VNi (space group P4/nmm), neutral Ni vacancy (Vac_Ni), 32-atom supercell, Ni-rich conditions
functional: DFT (r2SCAN)
ΔEf: 1.84 eV

PtPd9Ag2 (space group P4/mmm), neutral antisite Ag on the Pd sublattice (AgPd) (site 2 of 4), cell size N_atoms = 24
functional: DFT (r2SCAN)
N(E) within ~0.4 eV of EF: 1.196 states/eV per atom